First-principles data

Task: estimate the DD-PBE0 on HSE06 geometries result for a W(i) center in monoclinic HfO2 (charge +3, spin 1/2, about C1 symmetry, nucleus: O with 1 W at 2.05 Å and 4 Hf at 2.13 to 2.51 Å, 2.05 Å from the atom with the most spin).
Answer: ¹⁷O Fermi contact term -5.88 MHz, anisotropic ¹⁷O hyperfine coupling constant b (A∥ = a + 2b) -5.30 MHz, ¹⁷O quadrupole coupling constant -3.03 MHz and atomic spin population (Voronoi partitioning) 0.039 electrons

Q: What does PBEsol on HSE06 geometries give for Al on Si's site next to interstitial Cu in alpha-quartz SiO2 in P3221 (charge -1, spin 1/2, about C2 symmetry, nucleus: O with 2 Si at 1.59 to 1.65 Å, 3.54 Å from the atom with the most spin, mean of 2 alike) (remark: this charge is never the stable one)?
A: The ¹⁷O Fermi contact term is -11.8 MHz, the anisotropic ¹⁷O hyperfine coupling constant b (A∥ = a + 2b) is -1.72 MHz, the ¹⁷O quadrupole coupling constant is -5.22 MHz and the atomic spin population (Voronoi partitioning) is 0.013 electrons.

Task: estimate the PBEsol on HSE06 geometries result for the V(Al)–H(i) center in sapphire (Al2O3) (charge -1, spin 1/2, about C1 symmetry, nucleus: O with 4 Al at 1.86 to 2.08 Å, 2.29 Å from the atom with the most spin).
Answer: ¹⁷O Fermi contact term -22.6 MHz, anisotropic ¹⁷O hyperfine coupling constant b (A∥ = a + 2b) -23.6 MHz, ¹⁷O quadrupole coupling constant 3.19 MHz and atomic spin population (Voronoi partitioning) 0.145 electrons